Calculated properties

crystal; symmetry; theory; yttrium 4d occupation number per atom; scandium 3d occupation number per atom; phosphorus 3p occupation number per atom; centroid of the occupied P 3p PDOS (E_F = 0) [eV]
tetragonal P3ScY2; I4/mmm; r2SCAN; 2.0; 1.7; 4.0; -2.29